First-principles data

PBEsol gives triclinic RbSSnTe<sub>2</sub> (P-1) a conduction-band effective mass of 0.31 m_e.
LDA gives trigonal Al<sub>6</sub>AsN<sub>5</sub> (P31m) a conduction-band effective mass of 0.28 m_e.
r2SCAN gives rhombohedral HgPb<sub>2</sub>Sr<sub>4</sub> (R-3m) (remark: doubtful) a conduction-band effective mass of 0.40 m_e.
HSE06 predicts that rhombohedral AsCuSSi (R3m) has a conduction-band effective mass of 0.26 m_e.
r2SCAN predicts that rhombohedral BaCa<sub>3</sub>O<sub>12</sub>Ti<sub>2</sub>Zr<sub>2</sub> (R3m) has a conduction-band effective mass of 1.11 m_e.
rVV10 predicts that a two-dimensional crystal of rhombohedral boron monoselenide (BSe) (R3m) (2 ML) has a conduction-band effective mass of 0.33 m_e.
LDA gives trigonal CF<sub>2</sub>Sc<sub>2</sub> (P-3m1) a conduction-band effective mass of 0.60 m_e.
r2SCAN-L predicts that monoclinic CdPb<sub>4</sub>Te<sub>5</sub> (C2/m) (remark: doubtful) has a conduction-band effective mass of 0.16 m_e.
mBJ gives trigonal BiSiTe<sub>3</sub> (P-31m) a conduction-band effective mass of 0.27 m_e.
LAK gives tetragonal NaRbSe (P4/nmm) a conduction-band effective mass of 0.27 m_e.
PBEsol gives LiBa3SrB3N6 (R-3m) a conduction-band effective mass of 0.38 m_e.
rev-vdW-DF2 gives tetragonal BrCdF<sub>2</sub>Tl (P4mm) a conduction-band effective mass of 0.73 m_e.
HSE06 predicts that triclinic Ag<sub>3</sub>Hg<sub>2</sub>In<sub>3</sub>Se<sub>2</sub>Te<sub>6</sub> (P1) has a conduction-band effective mass of 0.06 m_e.
PBEsol gives orthorhombic F<sub>3</sub>Fr<sub>2</sub>HNi (Fmm2) a conduction-band effective mass of 2.32 m_e.
HSE06 gives ZnMg3S4 (Fmm2) a conduction-band effective mass of 0.25 m_e.
HSE06 gives LaAlTaNbO8 (P2) (remark: doubtful: two programs disagree under PBEsol) a conduction-band effective mass of 5.44 m_e.
r2SCAN+D4+SOC gives rhombohedral CuK<sub>2</sub>P<sub>2</sub>Rb<sub>3</sub> (R-3m) a conduction-band effective mass of 0.26 m_e.
SOGGA predicts that cubic CoH<sub>6</sub>LiNa<sub>2</sub> (Fm-3m) has a conduction-band effective mass of 0.85 m_e.
r2SCAN+rVV10 gives triclinic AsF<sub>5</sub>Ge (P1) a conduction-band effective mass of 1.35 m_e.
LDA predicts that rhombohedral PS<sub>3</sub>Sn (R-3) (remark: doubtful) has a conduction-band effective mass of 0.38 m_e.
HSE06 gives tetragonal Cu<sub>2</sub>MnS<sub>4</sub>Si (I-42m) a conduction-band effective mass of 3.31 m_e.
LDA predicts that orthorhombic Al<sub>3</sub>As<sub>2</sub>P (Cmc2<sub>1</sub>) (remark: doubtful) has a conduction-band effective mass of 0.31 m_e.
r2SCAN+D3(BJ) predicts that a two-dimensional crystal of hexagonal bismuth tellurium chloride (BiTeCl) (P6<sub>3</sub>mc) (number of layers: 1) has a conduction-band effective mass of 0.16 m_e.
mTASK gives monoclinic Al<sub>5</sub>AsP<sub>3</sub>Sb (Cm) (remark: doubtful) a conduction-band effective mass of 0.34 m_e.